Compound & Space group & System & Functional & Result \\
\hline
Ac$_{2}$Y$_{4}$O$_{8}$IBr & I4/mmm, tetragonal & on the lattice of Ac2La4O8IBr & HSE06 hybrid DFT & computed minimum vertical band gap 3.626 eV \\
Ba$_{3}$Cd$_{4}$Ge$_{2}$ & C2/m, monoclinic & - & PET-MAD-S 1.6 (machine-learned potential) & compression modulus 34 GPa \\
CaAgAsS$_{4}$ & I$\bar{4}$, tetragonal & I-4 order with 78% unlike pairs & DFT (PBEsol) & formation energy per atom -0.59 eV/atom \\
HfHgGa$_{2}$ & P4/mmm, tetragonal & - & DFT (PBEsol) & volumetric mass density 12.04 g cm⁻³; nearest-neighbor distance averaged over all atoms 2.909 Å; unit-cell parameter a 4.235 Å; c-axis lattice parameter 3.988 Å; avg. NN distance at the Hg site (12 neighbors) 2.937 Å \\